Calculated properties

Calculations on Sr2B2S5 (P1) with r²SCAN+rVV10 yield a 11 component of the elastic stiffness tensor in Voigt notation of 35.1 GPa, a 12 component of the elastic stiffness tensor in Voigt notation of 24.5 GPa, a 13 component of the elastic stiffness tensor in Voigt notation of 28.1 GPa, a 22 component of the elastic stiffness tensor in Voigt notation of 56.9 GPa, a 23 component of the elastic stiffness tensor in Voigt notation of 13.6 GPa and a 33 component of the elastic stiffness tensor in Voigt notation of 66.6 GPa. Calculations on Cr3Ti4(PO4)6 (P-1) with r²SCAN+U yield a 45 component of the elastic stiffness tensor in Voigt notation of -4.5 GPa, a 46 component of the elastic stiffness tensor in Voigt notation of -5.6 GPa and a 56 component of the elastic stiffness tensor in Voigt notation of 3.2 GPa. Calculations on Mg3Si4O10(OH)2 (P-1) with r²SCAN+rVV10 yield a 24 component of the elastic stiffness tensor in Voigt notation of -4.9 GPa, a 25 component of the elastic stiffness tensor in Voigt notation of 2.3 GPa, a 26 component of the elastic stiffness tensor in Voigt notation of 0.8 GPa, a 34 component of the elastic stiffness tensor in Voigt notation of -2.1 GPa, a 35 component of the elastic stiffness tensor in Voigt notation of 1.4 GPa and a 36 component of the elastic stiffness tensor in Voigt notation of -5.7 GPa. Calculations on AgC6F5 (Cmcm) with r²SCAN+rVV10 yield a 11 component of the elastic stiffness tensor in Voigt notation of 28.6 GPa, a 12 component of the elastic stiffness tensor in Voigt notation of 15.9 GPa, a 13 component of the elastic stiffness tensor in Voigt notation of 11.8 GPa, a 22 component of the elastic stiffness tensor in Voigt notation of 39.9 GPa, a 23 component of the elastic stiffness tensor in Voigt notation of 9.0 GPa and a 33 component of the elastic stiffness tensor in Voigt notation of 42.9 GPa.